Relaxed structures from a DFT study of Hf on Si's site in SiC (P63mc)

They can include metastable forms and reference structures, such as a clean host or a free molecule. Learned potentials proposed many of the starting structures, and made any amorphous part.

A periodic cell (C48HfSi47), relaxed in DD-RSH-CAM with forces of up to 0.11 eV/Å left:
96
Lattice="0 0 10.0772 9.2335 5.3309 0 0 10.6619 0" pbc="T T T"
Si 3.078 5.331 0.004
Si 6.157 10.662 0.003
C 1.537 2.668 1.889
C 3.078 5.331 1.89
C 6.154 5.328 1.889
C 1.541 7.999 1.888
C 4.617 7.996 1.886
C 7.694 7.997 1.889
C 3.079 10.662 1.889
C 6.155 10.662 1.89
C 9.232 10.663 1.885
C 4.618 13.327 1.885
C 7.694 13.327 1.888
C 0 0.001 2.061
Si 3.077 1.778 2.518
Si 1.537 4.447 2.519
Si 4.611 4.439 2.518
Si 0 7.108 2.519
Si 3.079 7.105 2.519
Si 6.153 7.106 2.519
Si 4.619 9.77 2.519
Si 7.693 9.777 2.519
Si 6.152 12.436 2.518
Si 7.683 4.435 2.56
Si 9.232 7.122 2.56
Si 1.55 9.768 2.56
C 3.075 1.777 4.413
C 4.61 4.437 4.408
C 7.682 4.435 4.45
C 1.536 4.45 4.409
C 0.001 7.111 4.413
C 3.084 7.105 4.409
C 6.156 7.105 4.413
C 4.622 9.769 4.409
C 7.694 9.78 4.409
C 6.15 12.436 4.408
C 9.231 7.124 4.45
C 1.553 9.767 4.45
Si 1.543 2.679 5.037
Si 3.078 5.33 5.032
Si 6.142 5.326 5.038
Si 1.549 7.988 5.038
Si 4.62 7.995 5.036
Si 7.689 8.01 5.038
Si 3.093 10.661 5.038
Si 6.155 10.662 5.033
Si 9.232 10.666 5.036
Si 4.615 13.325 5.036
Si 7.686 13.317 5.038
Si 0.001 0.001 5.058
C 1.544 2.684 6.914
C 4.618 2.667 6.925
C -0.001 5.329 6.925
C 3.077 5.331 6.917
C 6.137 5.327 6.914
C 1.553 7.982 6.915
C 4.616 7.996 6.925
C 7.687 8.014 6.915
C 3.097 10.66 6.915
C 6.156 10.662 6.919
C 7.684 13.313 6.915
C 0 0 6.983
Si 1.588 0.917 7.534
Si 7.646 6.247 7.533
Si 0.002 8.829 7.533
Si 0 3.554 7.553
Si 3.086 3.562 7.556
Si 1.543 6.209 7.556
Si 4.607 6.221 7.557
Si 3.08 8.886 7.553
Si 6.149 8.894 7.558
Si 7.693 11.541 7.558
Si 4.629 11.554 7.557
Si 6.158 14.216 7.553
C 1.732 1.001 9.381
C 7.499 6.335 9.379
C 0.004 8.66 9.379
C 3.071 8.892 9.45
C 0.001 3.544 9.45
C 3.109 3.582 9.451
C 6.169 3.561 9.451
C 1.552 6.179 9.45
C 4.577 6.231 9.451
C 6.127 8.916 9.452
C 7.686 11.511 9.452
C 4.657 11.564 9.452
Hf -0.001 0 10.013
Si 1.577 2.705 10.072
Si 4.625 2.672 10.074
Si 0.001 5.321 10.074
Si 6.101 5.345 10.071
Si 1.557 7.942 10.071
Si 4.607 8.001 10.074
Si 7.655 8.039 10.071
Si 3.131 10.677 10.071
Si 7.681 13.274 10.07

A periodic cell (C48HfSi47, charge -1, net moment 1 μB), relaxed in DD-RSH-CAM:
96
Lattice="0 0 10.0772 9.2335 5.3309 0 0 10.6619 0" pbc="T T T"
Si 3.08 5.332 0.005
Si 6.136 5.328 0.001
Si 6.157 10.665 0.005
Si 7.681 13.312 0.002
C 1.544 2.672 1.893
C 4.618 2.668 1.886
C 0.003 5.332 1.887
C 3.08 5.332 1.89
C 6.149 5.338 1.894
C 1.542 7.995 1.89
C 4.62 7.999 1.887
C 7.696 8 1.89
C 3.086 10.662 1.892
C 6.157 10.664 1.89
C 7.696 13.319 1.895
C 0.021 0.011 2.073
Si 3.076 1.776 2.518
Si 1.541 4.446 2.51
Si 4.612 4.447 2.517
Si 7.693 4.442 2.513
Si 3.086 7.103 2.515
Si 6.152 7.106 2.519
Si 4.621 9.773 2.51
Si 7.693 9.783 2.515
Si 6.157 12.434 2.516
Si 9.228 12.438 2.52
Si 0.007 1.786 2.553
Si 1.55 9.774 2.555
C 3.069 1.772 4.414
C 1.535 4.449 4.407
C 4.606 4.434 4.409
C 7.675 4.432 4.431
C 3.084 7.102 4.408
C 6.157 7.107 4.415
C 9.229 7.126 4.445
C 1.551 9.76 4.446
C 4.62 9.767 4.407
C 7.693 9.782 4.408
C 6.142 12.435 4.408
C 9.232 12.441 4.415
Si 1.538 2.678 5.038
Si 4.609 2.662 5.035
Si -0.001 5.335 5.037
Si 3.077 5.328 5.033
Si 6.144 5.324 5.033
Si 9.227 5.327 5.045
Si 1.55 7.985 5.038
Si 4.62 7.993 5.037
Si 7.691 8.012 5.038
Si 3.087 10.654 5.038
Si 6.153 10.663 5.032
Si 7.681 13.322 5.032
C 1.543 2.682 6.916
C 4.615 2.664 6.923
C 0 5.335 6.926
C 3.079 5.33 6.921
C 6.137 5.327 6.91
C 1.554 7.981 6.912
C 4.62 7.995 6.926
C 7.69 8.018 6.912
C 3.095 10.657 6.916
C 6.156 10.664 6.92
C 7.681 13.313 6.91
C 9.231 5.33 6.973
Si 1.582 0.913 7.544
Si 7.646 6.249 7.532
Si 0.001 8.829 7.533
Si 0 3.558 7.555
Si 3.084 3.559 7.563
Si 6.153 3.553 7.552
Si 1.545 6.212 7.563
Si 4.612 6.22 7.57
Si 3.081 8.882 7.556
Si 6.153 8.894 7.563
Si 7.693 11.546 7.569
Si 4.624 11.552 7.562
C 1.725 0.996 9.388
C 0 3.554 9.45
C 6.151 3.552 9.441
C 7.498 6.344 9.366
C 0.009 8.652 9.367
C 3.078 8.885 9.45
C 3.1 3.58 9.456
C 1.555 6.184 9.455
C 4.586 6.224 9.462
C 6.134 8.917 9.455
C 7.684 11.523 9.461
C 4.65 11.556 9.455
Hf 9.212 5.319 10.032
Si 1.566 2.7 10.076
Si 4.619 2.667 10.072
Si 1.558 7.949 10.069
Si 4.613 7.998 10.076
Si 7.664 8.036 10.068
Si 3.123 10.669 10.075
Si 9.232 10.659 10.076

A periodic cell (C48HfSi47, charge -2), relaxed in DD-RSH-CAM with forces of up to 0.16 eV/Å left:
96
Lattice="0 0 10.0772 9.2335 5.3309 0 0 10.6619 0" pbc="T T T"
Si 1.579 2.712 0.01
Si 4.633 2.674 0
Si 0.011 5.329 0.007
Si 3.089 5.339 0.017
Si 6.144 5.333 0.004
Si 4.62 8.008 0.008
Si 3.141 10.675 0.008
Si 6.167 10.669 0.017
Si 7.69 13.318 0.006
C 1.548 2.675 1.9
C 4.623 2.669 1.892
C 0.007 5.334 1.895
C 3.083 5.335 1.897
C 6.156 5.336 1.899
C 1.545 7.998 1.897
C 4.623 8.001 1.895
C 7.699 8.002 1.897
C 3.089 10.665 1.9
C 6.161 10.665 1.898
C 7.7 13.326 1.9
C 0.023 10.673 2.088
Si 3.075 1.777 2.528
Si 1.544 4.445 2.516
Si 4.61 4.447 2.524
Si 7.692 4.44 2.528
Si 3.086 7.102 2.52
Si 6.149 7.106 2.529
Si 4.622 9.775 2.516
Si 7.692 9.783 2.523
Si 6.157 12.433 2.522
Si 9.226 12.437 2.529
Si 0.008 1.788 2.56
Si 1.551 9.774 2.567
C 3.053 1.763 4.42
C 1.52 4.439 4.414
C 4.588 4.425 4.414
C 7.659 4.423 4.436
C 3.067 7.095 4.413
C 6.139 7.097 4.421
C 4.603 9.76 4.414
C 7.677 9.772 4.414
C 6.126 12.424 4.413
C 9.215 12.431 4.421
C 9.211 7.115 4.454
C 1.533 9.751 4.457
Si 1.526 2.668 5.047
Si 4.598 2.655 5.044
Si 3.064 5.322 5.043
Si 6.129 5.316 5.04
Si 1.535 7.978 5.048
Si 4.606 7.987 5.046
Si 7.676 8.003 5.046
Si 3.074 10.65 5.048
Si 6.141 10.655 5.043
Si 9.22 10.658 5.046
Si 7.668 13.313 5.04
Si 9.215 5.321 5.058
C 1.544 2.684 6.923
C 4.616 2.664 6.926
C 0.001 5.334 6.933
C 3.08 5.331 6.929
C 6.136 5.327 6.915
C 1.558 7.981 6.918
C 4.62 7.996 6.934
C 7.691 8.02 6.917
C 3.096 10.656 6.923
C 6.157 10.664 6.929
C 7.682 13.313 6.915
C 9.23 5.33 6.981
Si 1.587 0.916 7.549
Si 7.646 6.251 7.535
Si 0.004 8.828 7.537
Si 0 3.557 7.56
Si 3.088 3.559 7.57
Si 6.153 3.553 7.552
Si 1.545 6.214 7.569
Si 4.615 6.223 7.576
Si 3.081 8.883 7.561
Si 6.155 8.893 7.57
Si 7.697 11.547 7.576
Si 4.626 11.556 7.569
C 1.748 1.008 9.394
C 6.165 3.56 9.442
C 7.503 6.347 9.369
C 0.017 8.657 9.371
C 0.011 3.558 9.456
C 3.115 3.588 9.464
C 1.564 6.19 9.46
C 4.6 6.232 9.473
C 3.086 8.893 9.457
C 6.145 8.922 9.463
C 7.697 11.53 9.473
C 4.665 11.565 9.462
Hf 9.23 5.332 10.047
Si 1.568 7.953 10.075
Si 7.675 8.039 10.076
